Simulation summary

Calculations on AcRuO4Cl (space group No. 12) with r²SCAN shifted to the HSE06 gap yield a computed offset of the absorption onset above the band gap of 0.17 eV, a lowest photon energy with direct absorption coefficient α_dir ≥ 10 μm⁻¹ of 2.75 eV, an absorption coefficient at 589 nm from direct transitions of 0.00 per μm and a photovoltaic efficiency limit of a 0.5 μm film from direct optical transitions of 9.6 %.
Calculations on sodium indium protactinium telluride (Na2InPaTe4) (space group No. 10) with r²SCAN+rVV10 yield a Vzz at the In nucleus of 2.68 ×10²¹ V/m², an asymmetry parameter of the electric field gradient at In of 0.09, a size of the In NMR quadrupolar coupling CQ of 50.1 MHz and a highest-frequency In NQR line of 8.34 MHz.
With r²SCAN+U, we obtain for calcium chromium fluoride (CaCrF6) (space group No. 148) a magnetic moment of 0.25 Bohr magnetons per atom.
Calculations on YAgNpS4 (space group Imma) with r²SCAN+rVV10 yield an n-type DOS effective mass of 5.4 m₀, a 300 K effective density of conduction-band states NC of 3.2e+20 per cm³, a spacing of the two lowest conduction bands in the spin channel of the CBM of 0.09 eV, a hole effective mass of 3.5 m₀, a DOS effective mass m*_DOS (holes) of 4.8 m₀ and a VB effective density of states at 300 K of 2.6e+20 per cm³.